Calculated properties

DFT (PBEsol) run on AgGa2AsSe2 in I-4m2 finished: E_f = -0.36 eV per atom
OFR2 run on TiAgAl₃ in P3m1 finished: density of states within about 0.4 eV of the Fermi energy = 0.600 states/eV per atom
HSE06 hybrid DFT run on In₇NP₆ in Cm, In-site Ge (site 3 of 7), sublattice concentration 1/21 finished: substitution energy = 1.04 eV
r2SCAN meta-GGA run on In₂GaTe₂Se in I4mm, neutral Se-on-Ga antisite, 30-atom supercell finished: average outward displacement of the defect's nearest neighbors = 0.076 Å, largest atomic shift in the host crystal = 0.255 Å
r2SCAN meta-GGA run on LaCu₂Zn₄(1 0 1) in I4/mmm, 4.0 Å thin film finished: work function = 4.31 eV
HSE06 hybrid DFT run on NaLiY₂F₈ in Cmcm, neutral F vacancy defect (next to 1 Li, 1 Na and 2 Y), 24-atom supercell finished: theoretical largest spacing between adjacent energy levels near the Fermi level = 6.493 eV, theoretical HOMO-LUMO gap = 1.544 eV, total spin magnetic moment of the cell = 1 μB, maximum site-projected spin moment = 0.077 μB
SevenNet-0 (machine-learned potential) run on BaCu₂Al₃ in P6/mmm, Cu-site Pd, sublattice concentration 1/12 finished: substitution energy = -1.26 eV
r2SCAN meta-GGA run on CaLa₂Zn(1 1 0) in P4mm, 5.2 Å thin film finished: average distance from each atom to its closest neighbor = 3.078 Å, slab thickness d between the centres of the outermost atoms = 2.916 Å, min. internuclear distance = 3.024 Å